Simulation summary

formula, case, method, remark, "reaction energy (from the free gas and the empty glass, negative if favourable) [eV]"
As2Se3 in non-crystalline form, "reaction Se-Se + HF → Se-F + H-Se of one molecule with one Se-Se bond, at one 2.37 Å bond picked as typical, with the attacked Se bonded to 1 Se and 1 As, and the leaving Se to 1 Se and 1 As at an angle of 90° to the bond", rev-vdW-DF2 on r2SCAN+rVV10 geometries, the same calculation in r2SCAN+rVV10 missed its lab check on reaction energies; a learned potential made the glass, 1.22